Crystal  Symmetry  Functional  Average Bader charge of Sc [e]  Average Bader charge of Fe [e]  Average Bader charge of Zn [e]
Fe4ScZn8  I4/mmm  DFT (r2SCAN)  1.59  -0.08  -0.16